First-principles data

Calculations on orthorhombic MgP2 [Pna21] with r²SCAN yield a mean atoms-in-molecules (AIM) basin volume for Mg of 7.3 Å3 and a mean atoms-in-molecules (AIM) basin volume for P of 31.0 Å3.
With r2SCAN+U, we obtain for CuMn3Cr2(PO4)6 [P1] a V/N of 11.6 A^3/atom.
Calculations on MnTa2Se5 [Cmcm] with r2SCAN+rVV10 yield a Mn 3d partial density of states at the Fermi level per eV per Mn atom of 0.24, a Ta 5d partial density of states at the Fermi level per eV per Ta atom of 0.61 and a Se 4p partial density of states at the Fermi level per eV per Se atom of 0.11.
Calculations on SrCa2Rh [Cmcm] with r²SCAN yield an interband part of Im ε(ω) at a photon energy of 0.5 eV of 38, an interband part of Im ε(ω) at a photon energy of 0.75 eV of 32, an interband part of Im ε(ω) at a photon energy of 1 eV of 29, an interband part of Im ε(ω) at a photon energy of 1.25 eV of 21, an interband part of Im ε(ω) at a photon energy of 1.5 eV of 16 and an interband part of Im ε(ω) at a photon energy of 2 eV of 12.
With r²SCAN, we obtain for hexagonal AuNbS2 [P63/mmc] a first-neighbor distance r(Au–S) of 2.32 Å and a first-neighbor distance r(Nb–S) of 2.47 Å.
With r²SCAN, we obtain for orthorhombic Nd2Ni2Al [Immm] a V/N of 20.0 A^3/atom.
Calculations on orthorhombic Ca3Mn2N4 [Pnna] with r²SCAN yield an energy offset ΔE to the next same-spin valence band of 0.13 eV.
Calculations on tetragonal CaPtAl6 [P4/mmm] with r²SCAN yield a spectral position of the reflectivity minimum of 660 nm and a reflectivity at the dip wavelength of 47 %.
Calculations on hexagonal Ca3Mg2Pt3 [P63/mcm] with r²SCAN yield a Ca 3d partial density of states at the Fermi level per eV per Ca atom of 0.24 and a Pt 5d partial density of states at the Fermi level per eV per Pt atom of 0.12.
With r²SCAN, we obtain for W3Co3N [Fd-3m] a main component Vzz of the EFG tensor at W of 14.0 ×10²¹ V/m², a (Vxx − Vyy)/Vzz at the W site of 0.45, a main component Vzz of the EFG tensor at N of -0.55 ×10²¹ V/m², a (Vxx − Vyy)/Vzz at the N site of 0.00, an abs(CQ) for N of 0.273 MHz and a highest NQR transition frequency for N of 0.205 MHz.
Calculations on tetragonal DyCuAs2 [P4/nmm] with r²SCAN yield a mean atoms-in-molecules (AIM) basin volume for Dy of 16.0 Å3, a mean atoms-in-molecules (AIM) basin volume for Cu of 12.8 Å3 and a mean atoms-in-molecules (AIM) basin volume for As of 22.7 Å3.
With r2SCAN+rVV10, we obtain for hexagonal Rb3Sb [P63/mmc] a me* (∥ ab) of 0.19 m0 and an electron effective mass along [001] of 0.14 m0.